Simulation summary

Formula; Case; Functional; Result
bare Cu(111); "tetrakis(dimethylamido)hafnium adsorbed on a full inhibitor layer of butanoic acid (bound by nPrCOOH → C4H7O2* + ½ H2; 6.1 per nm²), less one molecule per cell,, 1.48 nm² cell"; r2SCAN+rVV10; "interatomic distance of the closest molecule–inhibitor hydrogen–hydrogen pair 2.20 Å; Δz of the precursor's Hf from the undisturbed layer's top heavy atom, positive above it 3.4 Å; net Bader charge of the adsorbed molecule 0.01 e"
clean tungsten (110) surface; "tetrakis(dimethylamido)hafnium adsorbed on a full inhibitor layer of FC6H4NH2 (bound by FC6H4NH2 → C6H5NF* + ½ H2; 2.7 per nm²), 1.48 nm² supercell"; r2SCAN+rVV10; "interatomic distance of the closest molecule–inhibitor hydrogen–hydrogen pair 2.03 Å; Δz of the precursor's Hf from the undisturbed layer's top heavy atom, positive above it 2.2 Å; net Bader charge of the adsorbed molecule 0.04 e"
clean ruthenium (0001) surface; "bis(ethylcyclopentadienyl)ruthenium adsorbed on a full inhibitor layer of p-toluidine (bound by toluidine → C7H8N* + ½ H2; 1.9 per nm²), 1.57 nm² supercell"; r2SCAN+rVV10; "interatomic distance of the closest molecule–inhibitor hydrogen–hydrogen pair 2.15 Å; Δz of the precursor's Ru from the undisturbed layer's top heavy atom, positive above it 3.2 Å; net Bader charge of the adsorbed molecule -0.01 e"